Computed values

r²SCAN predicts that the (001) surface of CuNiF5 (space group P-1) (ending in half a plane of NiF over F) has a local moment on the nickel atoms nearest the surface of 1.65 Bohr magnetons and a local moment on the copper atoms nearest the surface of 0.16 Bohr magnetons.
r²SCAN predicts that a Ni1 Pt3(0001) slab (space group P6$_{3}$/mmc) (top layer Ni1 Pt3, then Ni1 Pt3) has a local moment on the nickel atoms nearest the surface of 1.20 Bohr magnetons.
r²SCAN gives a Mn1 Se4 Zn3(001) slab (space group I$\bar{4}$2m) (top layer a half-occupied layer of Zn, then 2 Se) a local moment on the manganese atoms nearest the surface of 4.29 Bohr magnetons.
r2SCAN+U predicts that a Cr2 O11 Te4(100) slab (space group P2$_{1}$/c) (top layer O, then Te, O and O) has a local moment on the chromium atoms nearest the surface of 2.42 Bohr magnetons.
r²SCAN predicts that a Ca5 Cu6 O12(001) slab (space group P2/c) (top layer a half-occupied layer of Cu, then O and Ca) has a local moment on the copper atoms nearest the surface of 0.16 Bohr magnetons.
r²SCAN gives a hexagonal nickel selenide(10$\bar{1}$0) slab (space group P6$_{3}$/mmc) (top layer Se, then 2 Ni) a local moment on the nickel atoms nearest the surface of 1.14 Bohr magnetons.
r²SCAN predicts that the TmNi4Au(110) surface (space group F-43m, no. 216) (terminated by a half layer of Ni, with TmNi2Au beneath) (remark: 4f moments left out) has a local moment on the nickel atoms nearest the surface of 0.62 Bohr magnetons.
r2SCAN+rVV10 gives the (10-11) surface of Cs3Nb2Br9 (space group P63/mmc) (ending in Br over Cs) a local moment on the niobium atoms nearest the surface of 0.54 Bohr magnetons.
r2SCAN+rVV10 gives a C$_{3}$H$_{6}$MnN$_{4}$O$_{4}$(010) slab (space group Pca2$_{1}$) (top layer N, then N and N) a local moment on the manganese atoms nearest the surface of 4.12 Bohr magnetons.
r2SCAN+U+rVV10 predicts that the monoclinic MnC2O4·2H2O(20-1) surface (terminated by 2 H over O and MnC2O4) has a local moment on the manganese atoms nearest the surface of 4.25 Bohr magnetons.
r²SCAN gives a fluorite europium(II) fluoride(111) slab (top layer F, then Eu) a local moment on the europium atoms nearest the surface of 6.77 Bohr magnetons.
r2SCAN+U gives the (110) surface plane of cobalt blue (CoAl$_{2}$O$_{4}$) (top layer a half-occupied layer of Al, then O) a local moment on the cobalt atoms nearest the surface of 2.50 Bohr magnetons.
r2SCAN+rVV10 gives the (10-1) surface of CrTa2Se6 (space group C2/m) (ending in half a plane of Se over Se, Ta, half a plane of Se and Cr) a local moment on the chromium atoms nearest the surface of 2.73 Bohr magnetons.
r²SCAN gives a Co3 Ni4(107) slab (space group I4/mmm) (top layer Co3 Ni4, then Co3 Ni4) a local moment on the nickel atoms nearest the surface of 0.81 Bohr magnetons and a local moment on the cobalt atoms nearest the surface of 2.03 Bohr magnetons.
r²SCAN gives the (100) surface of magnetite (Fe3O4) (space group Fd-3m) (ending in half a plane of Fe over Fe2O4) a local moment on the iron atoms nearest the surface of 2.85 Bohr magnetons.
r²SCAN gives a tetragonal Heusler Rh$_{2}$FeSb(112) slab (top layer Rh$_{2}$FeSb, then Rh$_{2}$FeSb) a local moment on the iron atoms nearest the surface of 3.41 Bohr magnetons.
r2SCAN+U gives a Hf1 O6 V2(010) slab (space group C2/m) (top layer Hf1 O6 V2, then Hf1 O6 V2) a local moment on the vanadium atoms nearest the surface of 0.71 Bohr magnetons.
r²SCAN predicts that an Al1 C1 Fe3(11$\bar{2}$0) slab (space group R$\bar{3}$m) (top layer a half-occupied layer of Fe, then FeAlC) has a local moment on the iron atoms nearest the surface of 2.52 Bohr magnetons.
r²SCAN gives a Ge2 Mn5(010) slab (space group Ibam) (top layer a half-occupied layer of Mn, then Mn and Ge) a local moment on the manganese atoms nearest the surface of 4.12 Bohr magnetons.
r²SCAN predicts that a Mg2 Mn1 N4 Sr1(010) slab (space group Pmn2$_{1}$) (top layer Mg$_{2}$N$_{2}$, then N) has a local moment on the manganese atoms nearest the surface of 0.62 Bohr magnetons.
r2SCAN+U+rVV10 gives the (100) surface plane of cesium tetrabromomanganate(II) (Cs$_{2}$MnBr$_{4}$) (space group Pnma) (top layer Cs, then 2 Br, Br, Mn and Cs) a local moment on the manganese atoms nearest the surface of 4.39 Bohr magnetons.
r2SCAN+U gives a B1 Mg2 O5 Ti1(100) slab (space group Pbam) (top layer a half-occupied layer of Mg, then 2 O, O, 2 O, B, Ti, Ti, B, 2 O, O, 2 O, 4 Mg and 2 O) a local moment on the titanium atoms nearest the surface of 0.68 Bohr magnetons.
r²SCAN gives a Mo2 S4 V1(100) slab (space group C2/m) (top layer a half-occupied layer of V, then S) a local moment on the vanadium atoms nearest the surface of 2.24 Bohr magnetons and a local moment on the molybdenum atoms nearest the surface of 0.12 Bohr magnetons.
r²SCAN gives a Ba2 Fe1 N2 Ni2(010) slab (space group Cmce) (top layer Ba, then NiN) a local moment on the nickel atoms nearest the surface of 0.28 Bohr magnetons and a local moment on the iron atoms nearest the surface of 2.46 Bohr magnetons.
r²SCAN predicts that a Fe3 Ge1 Zr2(0001) slab (space group P6$_{3}$/mmc) (top layer a half-occupied layer of Ge, then Zr) has a local moment on the zirconium atoms nearest the surface of 0.62 Bohr magnetons.
r²SCAN gives the (001) surface of FeGaAl (space group Pmmm) (ending in half a plane of Al over FeGa) a local moment on the iron atoms nearest the surface of 2.28 Bohr magnetons.
r²SCAN predicts that a B2 Mn1 W2(100) slab (space group P4/mbm) (top layer a half-occupied layer of Mn, then B) has a local moment on the manganese atoms nearest the surface of 3.94 Bohr magnetons.
r²SCAN gives the (11-20) surface of V3AsTe3 (space group P63/m) (ending in half a plane of As over V) a local moment on the vanadium atoms nearest the surface of 1.94 Bohr magnetons.
r²SCAN gives a Br2 Cu3 O4 Sr2(001) slab (space group I4/mmm) (top layer a half-occupied layer of Br, then Sr) a local moment on the copper atoms nearest the surface of 0.57 Bohr magnetons.
r²SCAN predicts that the (110) surface of VCo3 (space group Pm-3m) (ending in half a plane of Co over VCo) has a local moment on the cobalt atoms nearest the surface of 1.78 Bohr magnetons and a local moment on the vanadium atoms nearest the surface of 1.76 Bohr magnetons.
r2SCAN+rVV10 predicts that a C$_{18}$H$_{10}$Cl$_{8}$CuF$_{4}$N$_{2}$S$_{2}$(01$\bar{1}$) slab (space group P$\bar{1}$) (top layer H, then Cl) has a local moment on the copper atoms nearest the surface of 0.58 Bohr magnetons.
r²SCAN predicts that a B19 VPt(100) slab (top layer VPt, then VPt) has a local moment on the vanadium atoms nearest the surface of 1.91 Bohr magnetons.